Task: estimate the HSE06 hybrid DFT result for In₂BP₂As [Cm, monoclinic].
Answer: computed band gap E_g 0.70 eV

Q: What does HSE06 hybrid DFT give for a neutral tin vacancy (site 2 of 6) in Sn₆GeSi₅ [Pm, monoclinic] (pure-element reservoirs, 24-atom supercell) (remark: doubtful: it includes the strain energy of another functional's geometry)?
A: The formation energy is 1.82 eV.

Q: What does DFT-LDA give for the (11-20) surface of SrYPt2P2 [P-3m1] (8.2 Å film)?
A: The computed band gap E_g is 0.00 eV.

Q: What does DFT (PBEsol) give for the neutral hydrogen interstitial in CoCrFeO₄ [Imma, orthorhombic] (pure-element reservoirs, 28-atom supercell) (remark: not the ground state; doubtful)?
A: The formation energy is 0.83 eV.

Q: What does DFT (PBEsol) give for the (100) facet of Fe₂MnGeN [I4/mcm, tetragonal] (7.7 Å thin film) (remark: not the ground state; doubtful)?
A: The work function φ is 4.16 eV.

Task: estimate the DFT (PBEsol) result for the (110) facet of Ba₂MgSeO₆ [Fm3̄m, cubic] (8.4 Å thin film).
Answer: electron affinity 4.60 eV

Q: What does HSEsol give for a free-standing 2D crystal of Y₂CI₂ [R3̄m, rhombohedral] (2 ML)?
A: The computed band gap E_g is 1.11 eV.

Q: What does r2SCAN meta-GGA give for niobium replacing titanium (14-fold site) in Ti₆Ga₂C [P6̄2m, hexagonal] (1 of 18 replaced)?
A: The substitution energy E_sub is 0.34 eV.

Task: estimate the r2SCAN meta-GGA result for MgCu₂GeO₄ [I4̄, tetragonal].
Answer: crystal density 5.054 g/cm3, mean NN distance 1.877 Å, lattice constant a 4.603 Å, unit-cell parameter c 8.933 Å and average distance from Cu to its 4 nearest neighbors 2.101 Å

Task: estimate the DFT (PBEsol) result for GdY₃Sc₄O₁₂ [Pm, monoclinic].
Answer: G_H 85.82 GPa, Young's modulus (Voigt–Reuss–Hill average) 221.5 GPa, maximum phonon frequency at Γ (simulation cell) 657.1 cm-1, highest spin moment of any atom 6.847 μB, mixing enthalpy with respect to Pnma GdScO₃ and Pnma YScO₃ 0.335 meV atom⁻¹ and Voigt-Reuss-Hill Poisson ratio ν_VRH 0.290

Q: What does MACE-MPA-0 (machine-learned potential) give for neutral antisite tantalum on the titanium sublattice in Ba₂TiTaO₆ [Fm3̄m, cubic] (pure-element reservoirs, 40-atom supercell)?
A: The formation energy is 1.65 eV.

Q: What does HSE06 hybrid DFT give for a neutral oxygen vacancy in Cu₆SnO₈ [Fm3̄m, cubic] (supercell size: 30 atoms)?
A: The density of states N(E) averaged over approximately E_F ± 0.4 eV is 0.273 states/eV per atom.

Task: estimate the DFT-LDA result for a neutral Ni-on-Cu antisite in Ti2Ni3Cu3 [R32] (32-atom cell, from the pure elements) (remark: doubtful: it includes the strain energy of another functional's geometry).
Answer: formation energy -0.19 eV

Q: What does DFT (PBEsol) give for silicon replacing iron in L12-ordered Fe₃Pt (1 of 24 replaced)?
A: The density of states N(E) averaged over approximately E_F ± 0.4 eV is 1.180 states/eV per atom, the near-E_F spin polarization is -23.74 % and the highest spin moment of any atom is 2.595 μB.

Task: estimate the r²SCAN+D3(BJ) result for the (100) facet of SrPdZnSn₂ [P4/nmm, tetragonal] (9.1 Å thin film).
Answer: surface energy γ 1.02 J m-2

Q: What does DFT-LDA give for the (101̄0) facet of Ti₆Pb₂O [P3̄m1, trigonal] (5.1 Å thin film) (remark: doubtful: it includes the strain energy of another functional's geometry)?
A: The surface energy γ is 1.62 J m-2.

Task: estimate the HSE06 hybrid DFT result for V₃PtS₇Te [R3m, rhombohedral].
Answer: net magnetic moment μ 0.25 μ_B/atom

Task: estimate the DFT (PBEsol) result for the (110) surface of ScAuZnIn [F-43m] (9.4 Å film).
Answer: density of states N(E) averaged over approximately E_F ± 0.2 eV 0.488 states/eV per atom

Q: What does r2SCAN meta-GGA give for neutral antisite iridium on the nickel sublattice (4-fold site) in Y₂IrNi₃As₄ [P4̄m2, tetragonal] (supercell size: 30 atoms)?
A: The density of states N(E) averaged over approximately E_F ± 0.4 eV is 0.402 states/eV per atom.

Task: estimate the r2SCAN meta-GGA result for the (010) surface of MgNi2As [Cmcm] (14.4 Å film).
Answer: mean NN distance 2.395 Å, film thickness measured between the outermost atomic centers 13.34 Å and minimum interatomic distance 2.243 Å

Task: estimate the r2SCAN meta-GGA result for the (110) facet of V₅Mo₄ [I4/mmm, tetragonal] (12.9 Å thin film).
Answer: surface energy γ 2.85 J m-2

Q: What does r2SCAN meta-GGA give for a thin (001)-oriented layer of YMnGe (thickness: approx. 14 Å, indexing: ordered cell, substitution: Ga for outermost Y) (remark: doubtful)?
A: The work function φ is 4.88 eV.

Task: estimate the DFT (PBEsol) result for CaScGa [P4/nmm, tetragonal].
Answer: density of states N(E) averaged over approximately E_F ± 0.4 eV 0.750 states/eV per atom

Q: What does DFT (PBEsol) give for the (110) facet of Hf₂Nb₂Zn [I4/mmm, tetragonal] (9.4 Å thin film)?
A: The density of states N(E) averaged over approximately E_F ± 0.2 eV is 0.974 states/eV per atom.

Task: estimate the optB88-vdW result for yttrium replacing zirconium in ZrVB₄ [P6/mmm, hexagonal] (1 of 4 replaced).
Answer: density of states N(E) averaged over approximately E_F ± 0.4 eV 0.300 states/eV per atom

Q: What does r2SCAN meta-GGA give for Au₂Ag₂Sn [C2/c, monoclinic]?
A: The computed band gap E_g is 0.00 eV.

Q: What does r2SCAN meta-GGA give for iron replacing molybdenum in NbMoCo₆ [Pmm2, orthorhombic] (1 of 4 replaced)?
A: The lattice constant a is 4.165 Å, the length of lattice vector b is 4.988 Å, the unit-cell parameter c is 4.566 Å, the ⟨d⟩ from the doped site to its 12 NNs is 2.554 Å and the ΔV_atom/V_atom is -0.194 %.

Task: estimate the r2SCAN meta-GGA result for iodine replacing sulfur (next to 4 Zn) in ordered Cd₀.₂Zn₀.₈S₀.₄Se₀.₆ [Imm2, orthorhombic] (1 of 6 replaced).
Answer: lattice constant a 4.036 Å, length of lattice vector b 4.060 Å, unit-cell parameter c 28.81 Å, ⟨d⟩ from the doped site to its 4 NNs 2.814 Å and ΔV_atom/V_atom 4.775 %

Q: What does mTASK give for Fe substituting for Pt (next to 6 Se) in Sn2Pt2S3Se5 [P3m1] (1 in 6)?
A: The density of states N(E) averaged over approximately E_F ± 0.4 eV is 0.153 states/eV per atom, the near-E_F spin polarization is 42.10 %, the total spin magnetic moment of the cell is 4.453 μB and the highest spin moment of any atom is 3.742 μB.

Task: estimate the HSEsol result for the (100) facet of Hf₂CoGe₂ [P4/mbm, tetragonal] (9.3 Å thin film) (remark: doubtful: it includes the strain energy of another functional's geometry).
Answer: surface energy γ 2.04 J m-2

Q: What does PET-OMat-S+D3(BJ) (machine-learned potential) give for neutral antisite gallium on the scandium sublattice (site 1 of 2) in ScGaO₃ [R3, rhombohedral] (pure-element reservoirs, 40-atom supercell)?
A: The formation energy is 4.00 eV.

Q: What does HISS give for a free-standing 2D crystal of ordered Hf₀.₂₅Zr₀.₂₅Ti₀.₅S₂?
A: The ionization potential is 7.15 eV.